[rev-vdW-DF2 with HSE06 band edges] rhombohedral TiBaO₃, silicon-for-titanium substitution (Si_{Ti}), μ_i = μ_i(pure element) for every species (remark: not checked against measurements): E_form (E_F at midgap) = 2.72 eV, stable charge state q at midgap E_F = 0.00 e
[optB86b-vdW] ZrSSe (S-Zr-Se upward) on SnS₂, AbC BaC stacked heterobilayer, registry given bottom first, anions in caps, strained to a shared lattice constant a (remark: not checked against measurements): electrostatic potential offset between vacuum plateaus (top minus bottom) = -21.6 mV, ω_shear (rigid layers) = 18.5 cm⁻¹, rigid-layer breathing mode frequency = 35.1 cm⁻¹
[DD-RSH-CAM] rhombohedral Bi2Te3 [R-3m], interstitial Na (remark: a lower state may be missing; this method missed its lab check): highest stable defect charge state = 1 e, lower limit of the stable charge states = 0.00 e
[rev-vdW-DF2] HCHO adsorbed on the Mo(110) surface precovered with 3.6 × 10^14 PF₃/cm², periodic surface cell of 1.12 square nanometres: shortest C–Mo bond length between adsorbate and surface = 2.30 Å, shortest H–Mo bond length between adsorbate and surface = 2.09 Å, shortest O–Mo bond length between adsorbate and surface = 2.07 Å, maximum C-H bond length within the adsorbate = 1.15 Å, d(C–O) in the adsorbate = 1.44 Å
[RPBE] single platinum atom on the (111) face of gold (remark: the same calculation in r2SCAN+rVV10 missed its lab check on barriers): activation energy for adatom hopping along the easiest direction = 0.140 eV
[r2SCAN+rVV10] α-cristobalite SiO2(101) with 4.9 single silanols per nm², band of the rock of CH3 bonded to N (the 2nd highest in wavenumber of 3 such; 2 modes per cell) at the reacting site after the step O-SiMe3* + ZrCp(NMe2)3 → O-Zr(C5H5)(NMe2)2* + SiMe3(NMe2) (earlier: SiMe3(NMe2) binds at O-H and loses NMe2 as HNMe2), 1.6 nm² cell (remark: such values missed their lab check in r2SCAN+rVV10; the product may have lower forms): position of the band's lowest-lying mode in the harmonic approximation = 1142 cm⁻¹, highest harmonic frequency in the band = 1158 cm⁻¹
[ωB97X-D3(BJ)] activated complex in the gas-phase protolytic reaction between W(OH)₂Cl₃ and H₂O that yields W(OH)₃Cl₂ and HCl, on the doublet potential energy surface: breaking tungsten–chlorine bond distance = 2.76 Å, MBO of the breaking W–Cl bond = 0.38, breaking hydrogen–oxygen bond distance = 1.46 Å, MBO of the breaking H–O bond = 0.21, interatomic distance R(W-O) of the incipient bond = 1.99 Å, Mayer bond index for the forming W-O bond = 0.86
[HSE06] C [Fd3̄m, No. 227], platinum substitutional (Pt_{C}), total spin moment of 0 μB in the +2 charge state and 1 μB in the +1 charge state (remark: such values missed their lab check): Franck–Condon relaxation energy in charge state +2 after a vertical transition from charge state +1 = 0.28 eV, Huang-Rhys parameter for charge state +2, from the relaxed geometry of charge state +1 = 9.2, effective vibrational quantum ħΩ at charge +2 along the generalized coordinate Q between charge states +2 and +1 = 30 meV, Franck–Condon relaxation energy in charge state +1 after a vertical transition from charge state +2 = 0.27 eV, Huang-Rhys parameter for charge state +1, from the relaxed geometry of charge state +2 = 9.1, effective vibrational quantum ħΩ at charge +1 along the generalized coordinate Q between charge states +2 and +1 = 29 meV